a single gas-phase pair of neutral He and Ni atoms (lowest state identified, spin-unrestricted SCF) was studied in scalar-relativistic Hartree-Fock (remark: unlike r2SCAN's), where its net number of unpaired spins (1 Å apart) equals 2, its net number of unpaired spins (1.1 Å apart) equals 2, its net number of unpaired spins (1.2 Å apart) equals 2, its net number of unpaired spins (1.3 Å apart) equals 2 and its net number of unpaired spins (1.4 Å apart) equals 2.
As on Mo's site in 2H-MoTe2 [P63/mmc] was studied in DFT-HSE06 (remark: this method missed its lab check on levels), where its emission width at 300 K (hole capture at charge -1) equals 0.17 eV.